HSE06 predicts that a defect pair of Nb on the Zr site and interstitial F in baddeleyite (ZrO2) (charge -1, spin 1/2, about C1 symmetry, nucleus: Zr with 7 O at 2.06 to 2.24 Å, 3.42 Å from the atom with the most spin) (remark: not checked against measurements) has a ⁹¹Zr nuclear quadrupole coupling constant (NQCC) of -25.8 MHz and an asymmetry parameter of the electric-field-gradient (EFG) tensor of 0.27.

DD-PBE0 on HSE06 geometries gives a defect pair of La on the Hf site and W on the Hf site in ordered Hf0.5Zr0.5O2 in Pc (polar orthorhombic phase, Hf and Zr in alternate (001) planes, charge -1, spin 1, about C1 symmetry, nucleus: Zr with 7 O at 2.01 to 2.34 Å, 3.44 Å from the atom with the most spin) (remark: not checked against measurements) a ⁹¹Zr nuclear quadrupole coupling constant (NQCC) of 19.5 MHz.

PBEsol on HSE06 geometries gives La on Zr's site next to interstitial H in ZrSiO4 in I41/amd (charge +2, spin 1, about C1 symmetry, nucleus: Zr with 8 O at 2.05 to 2.31 Å, 8.31 Å from the atom with the most spin) (remark: the defect's images may have set the spin's place) a ⁹¹Zr nuclear quadrupole coupling constant (NQCC) of -27.9 MHz and a Voronoi spin population of the atom of -0.010 electrons.

PBEsol on HSE06 geometries gives a defect pair of Hf on the Al site and Zr on the Al site in α-Al2O3 (charge -1, spin 1/2, about C1 symmetry, nucleus: Zr with 6 O at 2.08 to 2.23 Å, part of the defect and with the most spin) (remark: not checked against measurements) a ⁹¹Zr nuclear quadrupole coupling constant (NQCC) of 35.7 MHz.

HSE06 gives Al on La's site next to Zr on La's site in hexagonal La2O3 in P-3m1 (charge 0, spin 1/2, about Cs symmetry, nucleus: Zr with 5 O at 2.05 to 2.34 Å and 1 Al at 3.12 Å, part of the defect and with the most spin) (remark: not checked against measurements; this charge is never the stable one) a ⁹¹Zr nuclear quadrupole coupling constant (NQCC) of -71.9 MHz and an asymmetry parameter of the electric-field-gradient (EFG) tensor of 0.26.

r²SCAN on HSE06 geometries predicts that a defect pair of Ti on the Hf site and Zr on the Hf site in ferroelectric orthorhombic HfO2 (charge +1, spin 1/2, about C1 symmetry, nucleus: Zr with 7 O at 2.01 to 2.51 Å, part of the defect, 4.68 Å from the atom with the most spin) (remark: not checked against measurements; a lower, rearranged state exists; the electron may be partly the host's own) has a ⁹¹Zr nuclear quadrupole coupling constant (NQCC) of -41.8 MHz.

PBEsol on HSE06 geometries predicts that a defect pair of Mg on the In site and Zr on the In site in cubic In2O3 (charge +1, spin 1/2, on the In site with 6 O at a mean 2.18 Å and the In site with 6 O at a mean 2.19 Å, about C1 symmetry, nucleus: Zr with 6 O at 2.05 to 2.20 Å, part of the defect, 4.98 Å from the atom with the most spin) has a ⁹¹Zr nuclear quadrupole coupling constant (NQCC) of 33.2 MHz and a Voronoi spin population of the atom of 0.000 electrons.